AFQMC on cohesion (against r2SCAN) run on MgPtO3 [R3c, no. 161] finished: AFQMC correction to the cohesive energy = -0.07 eV atom⁻¹
AFQMC on cohesion (against r2SCAN+rVV10) run on rock salt SrO [Fm-3m, no. 225] finished: AFQMC correction to the cohesive energy = -0.23 eV atom⁻¹
AFQMC on cohesion (against r2SCAN) run on CdSb2O6 [P-31m, no. 162] finished: AFQMC correction to the cohesive energy = -0.03 eV atom⁻¹
AFQMC on cohesion (against r2SCAN) run on MgMoN2 [P6_3/mmc, no. 194] finished: AFQMC correction to the cohesive energy = 0.23 eV atom⁻¹
AFQMC on cohesion (against r2SCAN+rVV10) run on PbS2 [P-3m1, no. 164] finished: AFQMC correction to the cohesive energy = 0.01 eV atom⁻¹
AFQMC on cohesion (against r2SCAN+rVV10) run on chalcopyrite AgGaS2 finished: AFQMC correction to the cohesive energy = -0.09 eV atom⁻¹
AFQMC on cohesion (against r2SCAN+rVV10) run on RbInBr2 [R-3m, no. 166] finished: AFQMC correction to the cohesive energy = 0.02 eV atom⁻¹
AFQMC on cohesion (against r2SCAN) run on Mg2O(SO4) [C2/m, no. 12] finished: AFQMC correction to the cohesive energy = -0.06 eV atom⁻¹
AFQMC on cohesion (against r2SCAN+rVV10) run on Ga2AlPSe3 [Cm, no. 8] finished: AFQMC correction to the cohesive energy = -0.06 eV atom⁻¹
AFQMC on cohesion (against r2SCAN) run on Li2ZnGeO4 [Pc] finished: AFQMC correction to the cohesive energy = 0.03 eV atom⁻¹
AFQMC on cohesion (against r2SCAN+rVV10) run on LiAlGeSe4 [I-4, no. 82] finished: AFQMC correction to the cohesive energy = -0.04 eV atom⁻¹
AFQMC on cohesion (against r2SCAN+rVV10) run on CaPbSe2 [P4/mmm, no. 123] finished: AFQMC correction to the cohesive energy = -0.13 eV atom⁻¹